Computed values

Sr5Mg4Zn [P4/mmm] by DFT-HSE06 (remark: doubtful: it includes the strain energy of another functional's geometry) → formation energy per atom -0.05 eV per atom
Al2Ag4La, (100)-oriented slab, about 10 Å thick (on the ordered crystal's own axes) by DFT-PBEsol → unit-cell edge length a 5.416 angstrom, unit cell dimension b 6.963 angstrom, average nearest-neighbor distance ⟨d_NN⟩ 2.755 angstrom, thickness between the outermost atoms 9.565 angstrom
MnAl [P4/mmm], (101) surface, 10.7 Å film by HISS → average DOS within approximately ±0.2 eV of the Fermi level 0.278 states/eV per atom, spin polarization near the Fermi level -27.28 %, maximum local spin moment 4.071 μ_B
AgAlSnSe4 [Imma] by DFT-PBEsol → strong-absorption edge at α = 10 × 10⁴ cm⁻¹ 1.615 eV, reflectance at 589 nm 30.52 %, real part of the complex refractive index at 589 nm 3.370, k (589 nm) 0.552, real part of the complex refractive index at 193 nm 1.677, k (193 nm) 2.148
MgCaGe [No. 62], (100) surface plane, 14.8 Å film by HSE03+SOC → calculated band gap 0.32 eV
In3PtBa [No. 129], (100) surface plane, 9.6 Å film by DFT-r2SCAN → average DOS within approximately ±0.2 eV of the Fermi level 0.557 states/eV per atom
ZnPdY [No. 189], (10-10) surface plane, 12.5 Å film by DFT-r2SCAN → work function Φ 3.21 eV
Zr4CN3 [P-1], neutral Zr vacancy (site 5 of 5), 32-atom cell, from the pure elements by DFT-PBEsol → formation enthalpy 3.75 eV
PtLuP [No. 187], (11-20) surface plane, 10.1 Å film by BLYP → average DOS within approximately ±0.2 eV of the Fermi level 0.343 states/eV per atom
Hf5MnSb2 [I4/mcm], (101) surface, 9.8 Å film by DFT-PBEsol → net spin moment 0.09 μB/atom
IrCr [No. 51], (100) surface plane, 12.5 Å film by rMS-RPBEl → work function Φ 4.80 eV
CoZrSi [No. 62] by MVS → average DOS within approximately ±0.4 eV of the Fermi level 0.686 states/eV per atom